Computed values

CS2 (Cmce), P = 1.5 GPa
functional: r2SCAN-L
remark: doubtful: it includes the strain energy of another functional's geometry
relative enthalpy ΔH vs. the P42/mnm polymorph: -19.29 meV per atom

CTe2 (Pbcn), P = 2 GPa
functional: PET-MAD-S 1.6 (machine-learned potential)
remark: doubtful: it includes the strain energy of another functional's geometry
relative enthalpy ΔH vs. the P42/mnm polymorph: -32.68 meV per atom

CSe2 (Pa-3), at 3 GPa
functional: GAM
remark: doubtful: it includes the strain energy of another functional's geometry
relative enthalpy ΔH vs. the P42/mnm polymorph: -12.68 meV per atom